Task: estimate the DD-PBE0 on r2SCAN geometries result for interstitial Co in amorphous In₂O₃ (in charge state +3, E_F = (E_VBM + E_CBM)/2, averaged over the most favourable site per cell) (remark: not checked against measurements; a learned potential made the glass).
Answer: solution energy relative to a free Co atom -7.18 eV

Q: What does PBEsol on r2SCAN geometries give for interstitial sodium (Naᵢ) in NbSi₂ (P6₂22, No. 180) (remark: not checked against measurements; it pushes an atom of Si off its site)?
A: The dissolution energy of Na, referenced to bulk Na is 6.28 eV.

Q: What does PBEsol on r2SCAN geometries give for a silver dopant on a molybdenum site (Ag_Mo) in MoP (P6̄m2, No. 187) (remark: not checked against measurements)?
A: The heat of solution of silver (references: bulk Ag and bulk Mo) is 3.31 eV.

Q: What does PBEsol on rescaled r2SCAN geometries give for interstitial oxygen (Oᵢ) in NbC (Fm3̄m, No. 225) (preferred site, O from H₂O with H₂ evolution) (remark: not checked against measurements; the defect's cell may have distorted, which slightly raises its energy)?
A: The solution energy without ZPE correction is 4.06 eV and the ZPE-corrected solution energy (ZPE from r2SCAN) is 3.82 eV.

Q: What does rev-vdW-DF2 on r2SCAN+rVV10 geometries give for one Kr atom in amorphous Zr₂Al₂O₇ network (lowest-energy interstitial site of one cell, centre 1.96 Å from the nearest pristine host atom, shortest contact with the host Kr···O 2.68 Å) (remark: not checked against measurements; a learned potential made the glass; bonds of the glass change)?
A: The gas insertion energy E_ins (w.r.t. the free gas, negative for binding) is 1.90 eV.

Task: estimate the PBEsol on r2SCAN geometries result for an extra Sr atom in organosilicate glass (SiCOH) with one methyl group to three Si (charge state 0, ground-state site in each structural model, averaged over models) (remark: not checked against measurements; the glass is a bond-switching model).
Answer: dissolution energy relative to bulk Sr -0.33 eV and solution energy relative to a free Sr atom -2.15 eV

Task: estimate the optB86b-vdW on r2SCAN geometries result for Cd on C's site in HfC (Fm-3m) (rich limits set by the pure elements or spontaneous vacancies, ignoring other compounds) (remark: not checked against measurements).
Answer: heat of solution of bulk cadmium at the Hf-rich limit 4.44 eV and heat of solution of bulk cadmium at the C-rich limit 5.86 eV

Task: estimate the PBEsol on rescaled r2SCAN geometries result for phosphorus trapped by the nickel vacancy in Ni₂Al₃ (P3̄m1, No. 164) (P with 8 Al and 3 Ni neighbors, including Ni vacancy formation, chemical potentials from gaseous P2 for P and the pure element for Ni) (remark: not checked against measurements).
Answer: solution energy without ZPE correction 0.74 eV and ZPE-corrected solution energy (ZPE from r2SCAN) 0.75 eV

Task: estimate the DD-PBE0 on r2SCAN geometries result for interstitial Nb in amorphous InGaZnO₄ (in charge state +5, E_F = (E_VBM + E_CBM)/2, averaged over the most favourable site per cell) (remark: not checked against measurements; a learned potential made the glass).
Answer: solution energy relative to a free Nb atom -14.10 eV

Q: What does optB86b-vdW on r2SCAN geometries give for a sodium dopant on a ruthenium site (Na_Ru) in RuSi (Pm3̄m, No. 221) (chemical-potential range limited by precipitation of the pure elements or by vacancies forming spontaneously, without other compounds as competing phases) (remark: not checked against measurements)?
A: The heat of solution of bulk sodium at the Ru-rich limit is 3.26 eV and the heat of solution of bulk sodium at the Si-rich limit is 2.66 eV.

Q: What does RPBE on r2SCAN geometries give for interstitial Cd in Ti2AlC (P63/mmc) (remark: not checked against measurements; it pushes an atom of Al off its site)?
A: The dissolution energy of Cd, referenced to bulk Cd is 1.62 eV.

Task: estimate the RPBE on r2SCAN geometries result for an extra Mg atom in amorphous Ni50Zr50 (relaxed from the largest voids, mean over sites) (remark: not checked against measurements; a learned potential made the glass).
Answer: dissolution energy relative to bulk Mg 0.60 eV and dissolution energy at the saddle point of the lowest-barrier hop, relative to bulk Mg 1.64 eV